Calculated properties

- SrLaCo (space group Cmcm), (100) surface, 7.8 Å film: r2SCAN (remark: doubtful) workfunction 2.6 eV
- (100) TiPd3 surface (space group I4/mmm), 5.8 Å film: r2SCAN workfunction 4.5 eV
- (101) HfCuGe2 surface (space group P4/nmm), 3.5 Å film: LDA workfunction 4.7 eV
- (111) MoZn3 surface (space group Pm-3m), 11.0 Å film: HSE06 workfunction 4.5 eV
- (100) CaNi2Ga2 surface (space group I4/mmm), 8.1 Å film: HSE06 workfunction 3.8 eV
- (001) Y3Cu4Si2 surface (space group C2/m), 23.0 Å film: GAM (remark: doubtful: the cells may differ in a second way, such as a distortion that only some of them made, so their differences needn't come from the stated change) workfunction 3.0 eV
- BaIrPdO6 (space group P312), (11-20) surface, 5.2 Å film: PBEsol workfunction 5.9 eV
- (110) Cs2NaTiCl6 surface (space group Fm-3m), 10.9 Å film: PBEsol workfunction 3.9 eV
- FePt3Ga (space group C2/c), (010) surface, 21.7 Å film: PBEsol workfunction 5.3 eV
- (010) La3Ni4Ga2 surface (space group C2/m), 6.3 Å film: LDA workfunction 3.1 eV
- (101) ScZr2Zn3 surface (space group P4/mmm), 12.4 Å film: HSE06 workfunction 3.6 eV
- (10-11) Nb2V3Mo2 surface (space group R-3m), 11.2 Å film: PBEsol workfunction 3.9 eV
- V3Mo (space group Cmcm), (010) surface, 16.8 Å film: r2SCAN+SOC workfunction 4.7 eV
- (10-10) RhIn2 surface (space group P-62m), 6.4 Å film: PBEsol workfunction 4.4 eV
- (001) Mg8PdAu2 surface (space group Immm), 18.7 Å film: PBEsol workfunction 3.9 eV
- (100) BaBi5 surface (space group Immm), 5.1 Å film: r2SCAN+SOC workfunction 3.6 eV
- (100) YFePdSi2 surface (space group I-4m2), 7.9 Å film: HSE06 (remark: doubtful) workfunction 4.2 eV
- (11-20) FeCo3Pd2 surface (space group P3m1), 7.8 Å film: PBEsol workfunction 4.6 eV
- (11-20) GdCd2 surface (space group P6/mmm), 7.4 Å film: HSE06 workfunction 4.0 eV
- NiSnSb (space group R-3m), (0001) surface, 21.1 Å film: LDA workfunction 4.7 eV
- MnPd4Al5 (space group P4/mmm), (110) surface, 8.5 Å film: HSE06 (remark: doubtful) workfunction 4.8 eV
- Ti2V4W3 (space group P-3m1), (0001) surface, 8.0 Å film: HSE06 workfunction 4.3 eV
- (10-10) Zr3PtNi2Zn3 surface (space group P-62m), 6.0 Å film: r2SCAN+rVV10 workfunction 3.7 eV
- (110) Sc3GaO surface (space group Cmcm), 12.7 Å film: GAM workfunction 3.0 eV